{"compound": "Pd5Bi3", "space_group": "P63/mcm", "method": "DFT (PBE)", "magnetization M [μB per atom]": 0.0}
{"compound": "Ba3TlH", "space_group": "Pm-3m", "method": "r2SCAN meta-GGA", "magnetization M [μB per atom]": 0.0}
{"compound": "K3Ta3V2O14", "space_group": "P31m", "method": "r2SCAN, an upper bound", "ferroelectric double-well depth [meV atom⁻¹]": 47.6, "polarization switching barrier [meV atom⁻¹]": 47.6}
{"compound": "Ga2NbSbO8", "space_group": "P2", "method": "r2SCAN meta-GGA", "magnetization M [μB per atom]": 0.0}
{"compound": "Ba(SeH)2", "space_group": "C2/c", "method": "r2SCAN+rVV10", "cell volume per atom [Å³/atom]": 24}
{"compound": "LiYbAlF6", "space_group": "P-31c", "method": "r2SCAN meta-GGA", "lattice thermal conductivity anisotropy κ_max/κ_min at 300 K (r2SCAN)": 1.2, "smallest principal value of the lattice thermal conductivity tensor at 300 K calculated with the r²SCAN functional [W/(m K)]": 2.55, "average frequency-normalised phonon broadening at 300 K at the r2SCAN level [%]": 5.0, "highest principal lattice thermal conductivity (LTC) at 300 K from an r2SCAN phonon BTE calculation [W/(m K)]": 3.03, "thermal-conductivity-weighted median phonon mean free path at 300 K from r2SCAN BTE calculations [nm]": 20.8, "r2SCAN-BTE orientationally averaged lattice thermal conductivity at 300 K in the isotopically pure limit [W/(m K)]": 2.72}
{"compound": "PtGeS", "space_group": "Pca21", "method": "r2SCAN meta-GGA", "density [g/cm3]": 9.70, "ΔE vs. competing phases [meV atom⁻¹]": -213, "cohesive energy of the solid [eV/atom]": 4.85}
{"compound": "Bi2InS4Cl", "space_group": "C2/m", "method": "r2SCAN meta-GGA", "magnetization M [μB per atom]": 0.0}